Calculated properties

r²SCAN+rVV10 predicts that a Ni(111) coating on Al₂O₃(100) (β-gallia type) has a spacing of 2.30 Å.

r²SCAN+rVV10 with HSE06 band edges predicts that Co(0001)/single-layer ZrSe₃ (remark: the sheet didn't stay whole; this method failed a lab check: a barrier's change between two contacts, against spectra) has an electron barrier of 0.253 eV and a hole barrier of 0.971 eV.

r²SCAN+rVV10 predicts that cubic Al(110)/orthorhombic Ca₂Sn(001), coincidence cell 3 has a shortest distance across of 2.77 Å and an interface dipole of 1.55 eV.

a dielectric-dependent hybrid with spin–orbit coupling predicts that the SrSnO₃/SrHfO₃ heterojunction, pseudomorphic on SrHfO₃(001) (remark: this method failed a lab check: barrier for electrons) has an electron barrier from the first layer into the second of 2.42 eV.

r²SCAN+rVV10 predicts that Fd-3m MgAl2O4(110) on P42/mnm SnO2(100) has a work of separation of 1.93 J/m², a shortest distance across of 1.83 Å and an interface dipole of -0.417 eV.

r²SCAN+rVV10 with HSE06 band edges predicts that Fm-3m Au(110) on Cmc21 BaMgF4(010) (remark: this method failed a lab check: a barrier's change between two metals on one substrate) has an electron barrier of 3.69 eV and a hole barrier of 5.77 eV.

r²SCAN+rVV10 with HSE06 band edges gives P63/mmc Ru(0001) on C2/c ZnSiO3(100) (remark: this method failed a lab check: a barrier's change between two metals on one substrate) an electron barrier of 2.43 eV and a hole barrier of 3.12 eV.

r²SCAN+rVV10 with HSE06 band edges predicts that cubic LiI(100) on top of cubic SrZrO₃(100) has a valence offset (film less substrate) of 2.00 eV and a conduction offset (film less substrate) of 2.12 eV.

GGA-PBEsol predicts that SrNi₄Sn₂ in I4/mcm, tetragonal has a volume of 16.6 Å³/atom.

HSE06 with spin–orbit coupling predicts that GaAs/In0.1875Ga0.8125As0.625P0.375 on In0.1875Ga0.8125P(001) has an electron barrier from the first layer into the second of -0.00412 eV, a hole barrier from the first layer into the second of 0.141 eV, a theoretical first layer's gap of 1.43 eV and a theoretical second layer's gap of 1.56 eV.

r²SCAN+rVV10 gives cubic CoSi₂(111)/orthorhombic YScO₃(110) a shortest distance across of 1.71 Å and an interface dipole of 3.50 eV.

r²SCAN+rVV10 gives cubic Na(100)/cubic ScPd₃(100), coincidence cell 2 a work of separation of 1.57 J/m², a shortest distance across of 2.70 Å and a contact potential of -2.10 eV.